Simulation summary

monoclinic Cs₂KInI₄ [P2/m] by DFT-HSE06 → calculated direct gap Eg,dir 3.737 eV
ZnWO4 [P2/c], +2% uniaxial strain along [010] by r²SCAN+SOC → calculated direct gap Eg,dir 3.323 eV
trigonal zinc titanium nitride (ZnTiN₂) [P3m1] by HLE17 → calculated direct gap Eg,dir 1.370 eV
trigonal Cs₂YScS₄ [P3̄m1] by DFT-PBEsol → calculated direct gap Eg,dir 2.457 eV
GaPbIO6 [P312] by DFT-HSE06 → calculated direct gap Eg,dir 3.445 eV
trigonal zinc silicon nitride (ZnSiN₂) [P3m1], external pressure of 6 GPa by DFT-HSE06 → calculated direct gap Eg,dir 2.239 eV
K2TaSCl5 [I4mm] by DD-RSH-CAM → calculated direct gap Eg,dir 4.832 eV
tetragonal CaCu₂SiS₄ [I4̄2m] by DFT-HSE06 → calculated direct gap Eg,dir 3.288 eV
tetragonal AuGaSe₂ [P4₂/m], biaxially strained by +2% in the (110) plane by DFT-PBEsol → calculated direct gap Eg,dir 2.580 eV
orthorhombic Sr₄Au₄As₃P [Imm2], biaxially strained by -1.5% in the (001) plane by MS-B86bl → calculated direct gap Eg,dir 0.411 eV
monoclinic HfZrS₃Se [Cm] by HSE06+D3(BJ) → calculated direct gap Eg,dir 1.268 eV, orientationally averaged effective hole mass (harmonic average) 0.508 m0
Ba2MgV2O8 [R-3m] by DD-r²SCANH → calculated direct gap Eg,dir 6.748 eV